At the ωB97M-V/SMD//B3LYP-D4 with no outer waters level, aqueous-phase [Ga(C7H4O3)(H2O)4]+ (octahedral, singlet, ligand bound by 1 carboxyl O and 1 phenolic O; ligand, in any protonation state: salicylate) shows a bond order (Wiberg) between Ga and the ligand phenolic O of 0.54, a Ga–O(carboxyl) Wiberg bond index of 0.50, a lowest Ga–OH2 Wiberg bond index of 0.35 and a WBI_max(Ga–OH₂) of 0.37.